DFT results

Task: estimate the one-shot HSE06 on r2SCAN+rVV10 orbitals and geometries result for a free-standing (-111) film of 6 cation layers cut from monoclinic (P21/c) ZrO2 (bare, doped with 1 Sr for Zr and 1 O vacancy per 44 Å² cell, dopants in the middle layers) (remark: not checked against measurements; the k-mesh can miss a band edge).
Answer: ionisation energy on the higher-vacuum-level side 7.61 eV, lower of the two faces' vacuum levels minus the valence band edge energy 7.57 eV, electron affinity of the surface with the higher vacuum level 2.76 eV, electron affinity relative to the lower of the film's two vacuum levels 2.73 eV and calculated Eg (counting any surface states) 4.85 eV